DFT results

formula; case; method; remark; result
gas-phase ion-pair formation e⁻ + PhCF3 → C7H4F3⁺ (SMILES FC(F)(F)c1[c]cccc1) + H⁻ + e⁻; parent molecule: trifluoromethylbenzene; PBE0-D3(BJ)//ωB97X-D3(BJ); not checked against measurements; thermodynamic threshold energy at 0 K 12.90 eV
bare Co(0001) surface; "surface Co atom (bonded to 9 Co, and to N and 3 Si of the adsorbate; level with the adsorbate-free surface's top heavy atom) beside reacted trisilylamine (split into H8NSi3 (on Co) and H (on Co)), coverage 1.19 × 10¹⁴ cm⁻²"; r²SCAN ΔSCF on r²SCAN+rVV10 geometries; "its lab check passed, but had no case like this; its calibration, in a metal, may not carry over; other products may be lower; about the mean of a spin-split line"; Fermi-referenced Co 2p3/2 XPS binding energy calibrated to a single measured peak 778.48 eV
initially bare Si0.5Ge0.5(100), with buckled dimers (p(2×2)), after adsorbing 6.5 HCl per nm²; removal of one surface atom as SiCl3(g), periodic surface cell, 1.23 nm² in area; RPBE//r²SCAN+rVV10; "not checked against measurements; a rebuilt layer, which a real surface needn't reach; an upper bound; one random arrangement of the alloy"; E_removal (easiest site found, any ligands from the surface) 1.88 eV
methylated a-SiO2 (SiOCH model) with 2.8 Si-CH3 and 1.4 OH per nm²; "reaction C-H* + RuO4 → C-(RuO4·H)* at a full inhibitor layer of acetic acid (bound by AcOH + OH* → C2H3O2* + H2O; 0.7 per nm²), 1.45 nm² of surface per supercell"; ωB97M-V//r²SCAN+rVV10; "not checked against measurements; its electronic state is in doubt; one patch of a glass that a learned potential made; the slab may have a lower form"; "ETS relative to the separated reactants 0.78 eV; energy barrier with respect to the adsorbed state 1.37 eV; change in transition-state energy on inhibition, inhibited minus uninhibited, most favourable site on each surface -0.01 eV"